Simulation summary

evGW@r²SCAN gives ZrSe2 (Pbca) a calculated band gap of 1.37 eV. As measured, ZrSe2 (P-3m1) has a band gap of 1.2 eV.
DFT (PBEsol) gives Hg4PbSe2Te3 (I-4m2, no. 119) an E_form of -0.13 eV/atom.
LAK predicts that antifluorite Mg2Si (+2% equibiaxial strain in (111)) has a strain energy per atom of 7.516 meV per atom and a mean in-plane stress σ∥ (positive = tensile) of 2.770 GPa.
PET-MAD-S 1.6+D3(BJ) (machine-learned potential) predicts that Hg6MgTe7 (R3m, no. 160) (uniaxial [0001] strain of +0.8%) has a volume of 34.7 Å³ per atom.
SevenNet-0 (machine-learned potential) predicts that MoN (P63/mmc, no. 194) has a min. optical phonon freq. at Γ (imag. as negative) of 85.72 cm^-1.
DFT (PBEsol) gives CuPt (P4/mmm, no. 123) (in the PtPd lattice) an electrical resistivity at 300 K of 11.9 μΩ cm.
optB88-vdW gives Se4TeZr (C2/m, no. 12) an effective mass of electrons of 0.12 m0.
PET-OMat-S (machine-learned potential) gives Nb4CSb2P (P-3m1) an elastic modulus C44 of 99.79 GPa, an isotropic Poisson ratio (VRH) of 0.313, a vL (polycrystal) of 5.472 km s⁻¹, a shear sound speed (polycrystalline) of 2.854 km s⁻¹ and an elastic Debye temperature θD of 365.4 K.
HSEsol+SOC predicts that AlGaGe2Ta8 (P422, no. 89) has an electronic DOS in a window of about ±0.4 eV centered on the Fermi energy of 0.413 states/eV per atom and a mixing energy relative to Ta4AlGe and Ta4GaGe in the I422 structure of -0.612 meV per atom.
HSEsol predicts that LaO4Sr (Cm, no. 8) has a volume of 16.0 Å³ per atom.
WC predicts that Hg3MgTe4 (P-4m2, no. 115) has a volume of 34.5 Å³ per atom.
TM gives CaNOY (P4/mmm, no. 123) a volume of 14.3 Å³ per atom.
GLLB-SC gives AlGaN2 (P4/mmm, no. 123) (superlattice, 1/1 stacking) a calculated band gap of 2.62 eV.
BLYP predicts that CuIr (P4mm, no. 99) has an E_form of 0.11 eV/atom.
DFT-LDA gives InNSc2Zn (P4/mmm, no. 123) an E_form of -0.96 eV/atom.
DFT (PBEsol) gives AsCa2MgN (P4/mmm, no. 123) (in the Ca2MgNSb lattice) a min. optical phonon freq. at Γ (imag. as negative) of 37.95 cm^-1.